| Crystal | Symmetry | Case | Functional | E_form [eV/atom] |
|---|---|---|---|---|
| F2HKO6Te2 | #1 | - | r2SCAN+rVV10 | -1.47 |
| AlNaNi2RbRh2Si3 | #99 | - | r2SCAN+rVV10 | -0.45 |
| Sc3WRe5 | R-3m | - | DFT (r2SCAN) | -0.32 |
| CScZr | #59 | - | DFT (r2SCAN) | -0.66 |
| Nb2O5Tl | #62 | - | DFT (r2SCAN) | -2.47 |
| N39Nb6Ti30W | #162 | - | DFT (r2SCAN) | -1.75 |
| B2CoTa | #62 | - | DFT (r2SCAN) | -0.61 |
| Ni9AlSi2 | P-3m1 | - | DFT (r2SCAN) | -0.43 |
| B2GaMo2 | #65 | - | DFT (r2SCAN) | -0.31 |
| InMg5Pt | #123 | - | DFT (r2SCAN) | -0.41 |
| P2Ru4Sc | #136 | - | DFT (r2SCAN) | -0.69 |
| AlLu3O6 | #36 | - | DFT (r2SCAN) | -3.70 |
| BaBi(BO3)(TeO3) | R3 | - | DFT (r2SCAN) | -1.93 |
| Ti3Al2N2 | R-3m | - | r2SCAN+rVV10 | -1.30 |
| Ag4Au2Ga3In3O12 | #12 | - | hybrid DFT (HSE06) | -1.11 |
| BaCuNaSe2 | #70 | - | DFT (r2SCAN) | -1.27 |
| InKLa4Te4 | #10 | - | r2SCAN+rVV10 | -1.53 |
| Li3ThSnAs3 | R-3m | - | r2SCAN+rVV10 | -0.91 |
| AsS4Zr3 | #166 | - | DFT (r2SCAN) | -1.65 |
| C3Ca2P2Sr2Yb | #62 | - | DFT (r2SCAN) | -0.75 |
| Al31As16BiSb16 | #5 | treated as non-magnetic | HSEsol | -0.38 |
| TiWC2 | P63/mmc | - | DFT (r2SCAN) | -0.38 |
| MgTi3V2Si2O16 | P21/c | - | DFT (r2SCAN) | -2.93 |
| HfNb2Te9 | #11 | - | optB86b-vdW | -0.43 |